Calculated properties

formula & case & theory & remark & result \\
\hline
elementary step SiH₃* + * → SiH₂* + H* on Pt(111) & - & RPBE//rev-vdW-DF2 & not checked against measurements & ΔE_r (each adsorbed species calculated separately) -0.90 eV \\
elementary step C₂H₆* + * → C₂H₅* + H* on Rh(100) & - & optB88-vdW//rev-vdW-DF2 & not checked against measurements & ΔE_r (each adsorbed species calculated separately) 0.02 eV \\
hydroxylated monoclinic HfO2(-111), with 2.3 terminal OH and 2.3 bridging OH per nm² & reaction O-H* + SiH3Cl → O-SiH3* + HCl (first ligand exchange), 1.31 nm² cell & r2SCAN+rVV10 & not checked against measurements; other bonds change too & reaction energy from separated reactants to separated products -0.18 eV; reaction energy ΔE_r before product desorption, referenced to the separated reactants -0.83 eV; E_des of the gas-phase product 0.65 eV \\
surface reaction Si₃H₈* → SiH₃SiH₂SiH₂* + H* on silicon-terminated CoSi₂(111) precovered with 1.8 PF₃/nm² & 1.12 nm² cell & rev-vdW-DF2 & not checked against measurements & ΔE_r (each adsorbed species calculated separately) -0.80 eV \\
surface reaction SiH₂I₂* → SiHI₂* + H* on silicon-terminated Mo₃Si(110) precovered with 3.7 N(CH₃)₂/nm² & 1.35 nm² cell & RPBE//rev-vdW-DF2 & not checked against measurements; the layer rearranges into a higher form than its reference, and a lower one may exist; the search may have missed a lower arrangement of the layer & ΔE_r (each adsorbed species calculated separately) -0.02 eV \\
adsorbate-free Nb(110) & reaction SiH4 → SiH3* + H* (dissociative adsorption), 1.23 nm² cell & rev-vdW-DF2//r2SCAN+rVV10 & not checked against measurements & reaction energy with the separated reactants as the zero of energy, to the product -2.41 eV; product energy referenced to the separated reactants, at the energetically preferred site found -2.63 eV \\
the reaction CH3OH* → CH2OH* + H* on Mo(110) precovered with 12.5 CO per nm² & 1.12 nm² cell & r2SCAN+rVV10//rev-vdW-DF2 & not checked against measurements & ΔE_r (each adsorbed species calculated separately) 0.05 eV \\
the reaction NH* + O* → OH* + N* on Sc/Si-terminated ScSi(010) (axes c < a < b) & - & rev-vdW-DF2 & not checked against measurements & ΔE_r (each adsorbed species calculated separately) 0.11 eV \\